Calculated properties

1. cubic NaAsF$_6$ (Fm$\bar{3}$m, #225): r²SCAN shear modulus μ 10.5 GPa, E 28 GPa
2. ReAlSi (I4mm), no spin: r²SCAN shear modulus μ 183 GPa, E 432 GPa
3. tetragonal YCo$_2$P$_2$ (I4/mmm, #139): r²SCAN shear modulus μ 110 GPa, E 268 GPa
4. CuCl2 (I-42d): r2SCAN+rVV10 shear modulus μ 10 GPa, E 24 GPa
5. hexagonal PdPtSi (P$\bar{6}$2m, #189): GGA-PBE shear modulus μ 50 GPa, E 137 GPa
6. tetragonal Cr$_5$Mn$_2$Fe (P4/mmm, #123): r²SCAN shear modulus μ 99.7 GPa, E 229 GPa
7. Ti3Ta4Ru7 (R-3m): GGA-PBE shear modulus μ 44.9 GPa, E 127 GPa
8. Mn2O3(OH) (Pmc21): r2SCAN+U shear modulus μ 69 GPa, E 171 GPa
9. orthorhombic TiBF (Cmcm, #63): GGA-PBE shear modulus μ 121 GPa, E 296 GPa
10. tetragonal CaRu$_2$P$_2$ (I4/mmm, #139): r²SCAN shear modulus μ 81.9 GPa, E 195 GPa
11. post-perovskite Mn$_2$O$_3$: r2SCAN+U shear modulus μ 71 GPa, E 190 GPa
12. orthorhombic SbO$_2$F (Cmc2$_1$, #36): r2SCAN+rVV10 shear modulus μ 30 GPa, E 78 GPa
13. L21 Au$_2$TiIn: GGA-PBE shear modulus μ 19 GPa, E 55 GPa
14. Ir3PbBi2 (P6/mmm): r²SCAN shear modulus μ 22 GPa, E 63 GPa
15. tetragonal LaZrSb (I4/mmm, #139): r²SCAN shear modulus μ 36 GPa, E 94 GPa
16. VWB (Pnma): r²SCAN shear modulus μ 201.2 GPa, E 495 GPa
17. monoclinic BaB$_2$O$_4$ (C2/c, #15): r2SCAN+rVV10 shear modulus μ 28 GPa, E 74 GPa; vs measured: BaB2O4 (β, R3): shear modulus 11 GPa, Young's modulus 30 GPa
18. orthorhombic V$_3$GeC (Cmcm, #63): r²SCAN shear modulus μ 105 GPa, E 270 GPa
19. Cs2Hg3Te4 (P42/mcm), no spin: r2SCAN+rVV10 shear modulus μ 9.3 GPa, E 24.2 GPa
20. K2VO2(AsO4) (P21): r²SCAN shear modulus μ 10.2 GPa, E 26 GPa
21. rhombohedral perovskite RbGeBr$_3$: r²SCAN shear modulus μ 6 GPa, E 15 GPa
22. cubic HfTaOs$_2$ (Fm$\bar{3}$m, #225): GGA-PBE shear modulus μ 34.7 GPa, E 100 GPa
23. Ca3Co3Fe2O12 (I41/acd): r2SCAN+U shear modulus μ 70 GPa, E 179 GPa
24. orthorhombic CaLu$_4$Au$_5$ (Cmcm, #63): r²SCAN shear modulus μ 26 GPa, E 72 GPa
25. tetragonal HfTi$_5$Sb$_2$ (P$\bar{4}$m2, #115): GGA-PBE shear modulus μ 24 GPa, E 68 GPa
26. cubic LiCu$_2$Si (Fm$\bar{3}$m, #225): r²SCAN shear modulus μ 63 GPa, E 161 GPa
27. K2CuTaS4 (Fddd): r²SCAN shear modulus μ 11 GPa, E 28 GPa
28. orthorhombic V$_3$CrSi$_8$ (C222, #21): r²SCAN shear modulus μ 145 GPa, E 344 GPa
29. orthorhombic AgPb$_2$BiSe$_4$ (Cmmm, #65): r2SCAN+rVV10 shear modulus μ 24 GPa, E 63 GPa
30. rhombohedral LiNdS$_2$ (R$\bar{3}$m, #166): r²SCAN shear modulus μ 25 GPa, E 63 GPa
31. NiAs-type MgS (P6$_3$/mmc, #194): r²SCAN shear modulus μ 48.7 GPa, E 121 GPa
32. rhombohedral LiTlPo (R$\bar{3}$m, #166): r2SCAN+rVV10 shear modulus μ 8 GPa, E 22 GPa